According to hybrid DFT (HSE06), a gallium monovacancy adjacent to substitutional manganese on the gallium site in wurtzite gallium mononitride in P6$_3$mc (charge -3, spin 2, about Cs symmetry, nucleus: Ga with 4 N at 1.92 to 1.96 Å, 3.24 Å from the atom with the most spin, mean of 2 alike) (remark: may be spin-contaminated) has a C$_Q$(⁶⁹Ga) of -10.6 MHz, an EFG asymmetry (V$_{xx}$ − V$_{yy}$)/V$_{zz}$ of 0.23, a N↑ − N↓ in the atom's Voronoi cell of 0.008 electrons, an integrated s spin density inside the atomic PAW sphere of 0.002 electrons, a p contribution to the site's PAW-sphere spin magnetisation of 0.003 electrons and a d contribution to the site's PAW-sphere spin magnetisation of 0.002 electrons.
According to r²SCAN on HSE06 geometries, substitutional carbon on the oxygen site adjacent to substitutional beryllium on the gallium site in β-gallium sesquioxide (charge 0, spin 1/2, on the Ga site with 4 O at a mean 1.84 Å and the O site with 3 Ga at a mean 1.87 Å, about C1 symmetry, nucleus: Ga with 4 O at 1.83 to 1.87 Å, 4.75 Å from the atom with the most spin) (remark: this charge is never the stable one) has a C$_Q$(⁶⁹Ga) of 19.2 MHz and a N↑ − N↓ in the atom's Voronoi cell of 0.003 electrons.